First-principles data

Calculations on the Mo(110)/w-Al₀.₆₇Sc₀.₃₃N(0001)/Mo(110) capacitor in short circuit (8 cation planes thick, ordered alloy with zigzag chains of the rarer cation, bcc Mo strained to fit the film, single domain, with 1/3 O added for each outermost cation at its top interface, polarized toward the top interface) with RPBE on r2SCAN+rVV10 geometries (remark: not checked against measurements; an interface reacted) yield an out-of-plane electric field in the film (negative if it opposes the polarization) of 1.5 MV/cm.